{"formula": "In-Zn-O in the amorphous phase (In:Zn at. ratio 1:5)", "case": "In atom (bonded to 5 O; 3.11 Å from the defect) at an O vacancy (charge +2; the missing O was bonded to 1 In and 3 Zn; nearest metals Zn at 2.4 Å, Zn at 2.5 Å, Zn at 2.7 Å, Zn at 3.1 Å and In at 3.1 Å)", "xc": "DFT (r2SCAN)", "remark": "not checked against measurements; a learned potential made the glass; includes a lasting rearrangement of the glass; without the cell's charged background, about 0.2 eV higher per unit of positive charge; with the core hole its sign may differ", "In 1s BE shift (initial state only) vs. mean In BE of the defect-free film [eV]": 0.26, "initial-state In 1s core-level shift (CLS) from the same atom's binding energy in the pristine structure [eV]": 0.20}
{"formula": "amorphous phase of In-Ga-Zn-O with 3:2:1 cation stoichiometry", "case": "In atom (bonded to 5 O and 1 H; to 6 O without the defect; 2.02 Å from the defect) at an O vacancy holding one H (charge +1; as H on metal; the missing O was bonded to 1 In, 1 Ga and 1 Zn; nearest metals Ga at 1.7 Å, In at 2.0 Å, Zn at 3.2 Å, Ga at 3.2 Å and In at 3.7 Å)", "xc": "DFT (r2SCAN)", "remark": "not checked against measurements; a learned potential made the glass; includes a lasting rearrangement of the glass; without the cell's charged background, about 0.2 eV higher per unit of positive charge; with the core hole its sign may differ", "In 1s BE shift (initial state only) vs. mean In BE of the defect-free film [eV]": 0.63, "initial-state In 1s core-level shift (CLS) from the same atom's binding energy in the pristine structure [eV]": 0.37}
{"formula": "amorphous phase of In-Ga-Zn-O with 2:3:1 cation stoichiometry", "case": "In atom (bonded to 5 O; 3.24 Å from the defect) at an O vacancy holding one H (charge -1; as H on metal; the missing O was bonded to 1 In, 1 Ga and 1 Zn; nearest metals In at 1.8 Å, Zn at 2.1 Å, Ga at 2.3 Å, In at 3.2 Å and In at 3.3 Å)", "xc": "DFT (r2SCAN)", "remark": "not checked against measurements; a learned potential made the glass; it may ionize in a larger cell; metals trap two of the electrons, and in HSE06 such forms are almost never as stable as charge +1; includes a lasting rearrangement of the glass; without the cell's charged background, about 0.2 eV higher per unit of positive charge; with the core hole its sign may differ", "In 1s BE shift (initial state only) vs. mean In BE of the defect-free film [eV]": -0.02, "initial-state In 1s core-level shift (CLS) from the same atom's binding energy in the pristine structure [eV]": -0.18}
{"formula": "amorphous In2O3", "case": "In atom (bonded to 6 O; 3.48 Å from the defect) at an O vacancy holding two H (charge 0; as two H on metals; the missing O was bonded to 4 In; nearest metals In at 2.1 Å, In at 2.2 Å, In at 2.4 Å, In at 2.9 Å and In at 3.9 Å)", "xc": "DFT (r2SCAN)", "remark": "not checked against measurements; a learned potential made the glass; with the core hole its sign may differ", "In 1s BE shift (initial state only) vs. mean In BE of the defect-free film [eV]": -0.41, "initial-state In 1s core-level shift (CLS) from the same atom's binding energy in the pristine structure [eV]": 0.08}
{"formula": "amorphous phase of In-Ga-Zn-O with 1:4:1 cation stoichiometry", "case": "In atom (bonded to 5 O; 2.97 Å from the defect) at interstitial H (charge -1; as a hydroxyl; nearest metals Ga at 2.4 Å, Ga at 2.7 Å, In at 2.8 Å, In at 3.0 Å and Ga at 3.1 Å)", "xc": "DFT (r2SCAN)", "remark": "not checked against measurements; a learned potential made the glass; metals trap two of the electrons, and in HSE06 such forms are almost never as stable as charge +1; without the cell's charged background, about 0.2 eV higher per unit of positive charge; with the core hole its sign may differ", "In 1s BE shift (initial state only) vs. mean In BE of the defect-free film [eV]": -0.41, "initial-state In 1s core-level shift (CLS) from the same atom's binding energy in the pristine structure [eV]": -0.05}
{"formula": "amorphous In-Zn oxide (In:Zn = 2:1)", "case": "In atom (bonded to 5 O; to 6 O without the defect; 3.92 Å from the defect) at an O vacancy holding one H (charge +1; as H on metal; the missing O was bonded to 3 In and 1 Zn; nearest metals In at 1.9 Å, In at 2.3 Å, In at 2.3 Å, Zn at 2.7 Å and In at 3.3 Å)", "xc": "DFT (r2SCAN)", "remark": "not checked against measurements; a learned potential made the glass; without the cell's charged background, about 0.2 eV higher per unit of positive charge; with the core hole its sign may differ", "In 1s BE shift (initial state only) vs. mean In BE of the defect-free film [eV]": 0.08, "initial-state In 1s core-level shift (CLS) from the same atom's binding energy in the pristine structure [eV]": 0.01}
{"formula": "amorphous phase of In-Ga-Zn-O with 3:1:1 cation stoichiometry", "case": "In atom (neighbours O at 2.05, 2.07, 2.08, 2.13 and 2.24 Å; nearest metal Ga at 3.09 Å), non-defective cell, melt-quench realization 8", "xc": "DFT (r2SCAN)", "remark": "not checked against measurements; a learned potential made the glass", "In 1s BE shift (initial state only) vs. mean In BE of the defect-free film [eV]": -0.11}
{"formula": "amorphous phase of In-Ga-Zn-O with 2:1:1 cation stoichiometry", "case": "In atom (bonded to 5 O; 3.30 Å from the defect) at an O vacancy holding one H (charge -1; as H on metal; the missing O was bonded to 1 In, 1 Ga and 1 Zn; nearest metals Ga at 1.5 Å, In at 1.8 Å, Zn at 2.1 Å, In at 3.6 Å and In at 3.6 Å)", "xc": "DFT (r2SCAN)", "remark": "not checked against measurements; a learned potential made the glass; it may ionize in a larger cell; metals trap two of the electrons, and in HSE06 such forms are almost never as stable as charge +1; without the cell's charged background, about 0.2 eV higher per unit of positive charge; with the core hole its sign may differ", "In 1s BE shift (initial state only) vs. mean In BE of the defect-free film [eV]": 0.24, "initial-state In 1s core-level shift (CLS) from the same atom's binding energy in the pristine structure [eV]": -0.18}
{"formula": "In-Ga-O in the amorphous phase (In:Ga at. ratio 2:1)", "case": "In atom (neighbours O at 2.09, 2.16, 2.16, 2.30 and 2.33 Å; H at 1.80 Å; nearest metal Ga at 3.06 Å; 1.8 Å from the defect) at an O vacancy holding one H (charge -1; as H on metal; the missing O was bonded to 2 In and 2 Ga; nearest metals In at 1.9 Å, Ga at 2.1 Å, In at 2.2 Å, Ga at 2.3 Å and Ga at 3.4 Å)", "xc": "DFT (r2SCAN)", "remark": "not checked against measurements; a learned potential made the glass; it may ionize in a larger cell; metals trap two of the electrons, and in HSE06 such forms are almost never as stable as charge +1; includes a lasting rearrangement of the glass; without the cell's charged background, about 0.2 eV higher per unit of positive charge; with the core hole its sign may differ", "In 1s BE shift (initial state only) vs. mean In BE of the defect-free film [eV]": -0.24, "initial-state In 1s core-level shift (CLS) from the same atom's binding energy in the pristine structure [eV]": 0.20}
{"formula": "amorphous phase of In-Ga-Zn-O with 5:1:3 cation stoichiometry", "case": "In atom (bonded to 6 O; 2.56 Å from the defect) at an O vacancy (charge +2; the missing O was bonded to 3 In and 1 Zn; nearest metals Zn at 2.2 Å, In at 2.4 Å, In at 2.5 Å, In at 2.6 Å and In at 3.0 Å)", "xc": "DFT (r2SCAN)", "remark": "not checked against measurements; a learned potential made the glass; without the cell's charged background, about 0.2 eV higher per unit of positive charge; with the core hole its sign may differ", "In 1s BE shift (initial state only) vs. mean In BE of the defect-free film [eV]": 0.31, "initial-state In 1s core-level shift (CLS) from the same atom's binding energy in the pristine structure [eV]": 0.12}
{"formula": "amorphous phase of In-Ga-Zn-O with 2:1:3 cation stoichiometry", "case": "In atom (bonded to 5 O; to 6 O without the defect; 2.56 Å from the defect) at an O vacancy (charge +2; the missing O was bonded to 2 In and 2 Zn; nearest metals In at 2.3 Å, In at 2.6 Å, Zn at 2.7 Å, Zn at 3.0 Å and Zn at 3.1 Å)", "xc": "DFT (r2SCAN)", "remark": "not checked against measurements; a learned potential made the glass; without the cell's charged background, about 0.2 eV higher per unit of positive charge; with the core hole its sign may differ", "In 1s BE shift (initial state only) vs. mean In BE of the defect-free film [eV]": 0.13, "initial-state In 1s core-level shift (CLS) from the same atom's binding energy in the pristine structure [eV]": 0.50}
{"formula": "In-Zn-O in the amorphous phase (In:Zn at. ratio 1:1)", "case": "In atom (with a share of the trapped electrons; neighbours O at 2.08, 2.12, 2.47 and 2.56 Å; nearest metal Zn at 2.54 Å; 1.86 Å from the defect) at an O vacancy holding one H (charge -1; as H on metal; the missing O was bonded to 1 In and 2 Zn; nearest metals Zn at 1.7 Å, In at 1.9 Å, Zn at 2.0 Å, Zn at 3.1 Å and Zn at 3.4 Å)", "xc": "DFT (r2SCAN)", "remark": "not checked against measurements; a learned potential made the glass; it may ionize in a larger cell; metals trap two of the electrons, and in HSE06 such forms are almost never as stable as charge +1; without the cell's charged background, about 0.2 eV higher per unit of positive charge; with the core hole its sign may differ", "In 1s BE shift (initial state only) vs. mean In BE of the defect-free film [eV]": -0.30, "initial-state In 1s core-level shift (CLS) from the same atom's binding energy in the pristine structure [eV]": -0.19}
{"formula": "amorphous phase of In-Ga-Zn-O with 2:1:2 cation stoichiometry", "case": "In atom (bonded to 4 O; to 5 O without the defect; 2.46 Å from the defect) at an O vacancy with one H 2.2 Å away (charge -1; as H on metal; the missing O was bonded to 3 In and 1 Ga; the metals nearest to the vacant site are Ga at 1.6 Å, In at 2.2 Å, In at 2.5 Å, In at 2.5 Å and Ga at 3.4 Å)", "xc": "DFT (r2SCAN)", "remark": "not checked against measurements; a learned potential made the glass; it may ionize in a larger cell; metals trap two of the electrons, and in HSE06 such forms are almost never as stable as charge +1; without the cell's charged background, about 0.2 eV higher per unit of positive charge; with the core hole its sign may differ", "In 1s BE shift (initial state only) vs. mean In BE of the defect-free film [eV]": 0.42, "initial-state In 1s core-level shift (CLS) from the same atom's binding energy in the pristine structure [eV]": 0.34}
{"formula": "In-Zn-O in the amorphous phase (In:Zn at. ratio 1:2)", "case": "In atom (bonded to 5 O; to 6 O without the defect; 2.39 Å from the defect) at an O vacancy (charge +2; the missing O was bonded to 2 In and 2 Zn; nearest metals Zn at 2.1 Å, Zn at 2.3 Å, In at 2.4 Å, In at 2.4 Å and Zn at 2.8 Å)", "xc": "DFT (r2SCAN)", "remark": "not checked against measurements; a learned potential made the glass; includes a lasting rearrangement of the glass; without the cell's charged background, about 0.2 eV higher per unit of positive charge; with the core hole its sign may differ", "In 1s BE shift (initial state only) vs. mean In BE of the defect-free film [eV]": 0.05, "initial-state In 1s core-level shift (CLS) from the same atom's binding energy in the pristine structure [eV]": 0.24}
{"formula": "amorphous InGaZnO4", "case": "In atom (bonded to 4 O and 1 H; to 5 O without the defect; 1.77 Å from the defect) at an O vacancy with one H 2.7 Å away (charge -1; as H on metal; the missing O was bonded to 1 In and 2 Zn; the metals nearest to the vacant site are Zn at 1.2 Å, Zn at 1.8 Å, In at 2.3 Å, Ga at 2.9 Å and Ga at 2.9 Å)", "xc": "DFT (r2SCAN)", "remark": "not checked against measurements; a learned potential made the glass; metals trap two of the electrons, and in HSE06 such forms are almost never as stable as charge +1; without the cell's charged background, about 0.2 eV higher per unit of positive charge; with the core hole its sign may differ", "In 1s BE shift (initial state only) vs. mean In BE of the defect-free film [eV]": 0.06, "initial-state In 1s core-level shift (CLS) from the same atom's binding energy in the pristine structure [eV]": -0.06}
{"formula": "In-Zn-O in the amorphous phase (In:Zn at. ratio 5:1)", "case": "In atom (bonded to 5 O; 3.41 Å from the defect) at interstitial H (charge -1; as a hydroxyl; nearest metals Zn at 2.5 Å, In at 2.6 Å, In at 2.9 Å, In at 2.9 Å and In at 3.0 Å)", "xc": "DFT (r2SCAN)", "remark": "not checked against measurements; a learned potential made the glass; it may ionize in a larger cell; metals trap two of the electrons, and in HSE06 such forms are almost never as stable as charge +1; without the cell's charged background, about 0.2 eV higher per unit of positive charge; with the core hole its sign may differ", "In 1s BE shift (initial state only) vs. mean In BE of the defect-free film [eV]": 0.33, "initial-state In 1s core-level shift (CLS) from the same atom's binding energy in the pristine structure [eV]": -0.10}
{"formula": "amorphous In-Ga-Zn oxide (In:Ga:Zn = 10:1:1)", "case": "In atom (bonded to 5 O; 3.79 Å from the defect) at an O vacancy with one H 3.1 Å away (charge -1; as H on metal; the missing O was bonded to 4 In; the metals nearest to the vacant site are In at 1.7 Å, In at 1.9 Å, In at 2.2 Å, In at 3.1 Å and In at 3.7 Å)", "xc": "DFT (r2SCAN)", "remark": "not checked against measurements; a learned potential made the glass; it may ionize in a larger cell; metals trap two of the electrons, and in HSE06 such forms are almost never as stable as charge +1; without the cell's charged background, about 0.2 eV higher per unit of positive charge; with the core hole its sign may differ", "In 1s BE shift (initial state only) vs. mean In BE of the defect-free film [eV]": 0.39, "initial-state In 1s core-level shift (CLS) from the same atom's binding energy in the pristine structure [eV]": -0.19}
{"formula": "amorphous phase of In-Ga-Zn-O with 4:2:3 cation stoichiometry", "case": "In atom (bonded to 5 O; 3.46 Å from the defect) at an O vacancy (charge 0; the missing O was bonded to 2 In and 1 Zn; nearest metals In at 1.8 Å, Zn at 2.0 Å, In at 2.1 Å, In at 3.5 Å and Ga at 3.5 Å)", "xc": "DFT (r2SCAN)", "remark": "not checked against measurements; a learned potential made the glass; with the core hole its sign may differ", "In 1s BE shift (initial state only) vs. mean In BE of the defect-free film [eV]": 0.59, "initial-state In 1s core-level shift (CLS) from the same atom's binding energy in the pristine structure [eV]": 0.04}
{"formula": "amorphous In-Ga-Zn oxide (In:Ga:Zn = 4:1:1)", "case": "In atom (neighbours O at 2.07, 2.08, 2.17, 2.17 and 2.44 Å; nearest metal Ga at 3.00 Å), defect-free, quenched sample 6", "xc": "DFT (r2SCAN)", "remark": "not checked against measurements; a learned potential made the glass", "In 1s BE shift (initial state only) vs. mean In BE of the defect-free film [eV]": 0.37}